When Sb at the Ge position in kesterite Ag$_{2}$ZnGeSe$_{4}$ is calculated with r²SCAN with HSE06 band edges, the unpaired electron count at charge +1 is 0.00, the unpaired electron count at charge 0 is 1 and the unpaired electron count at charge -1 is 0.00.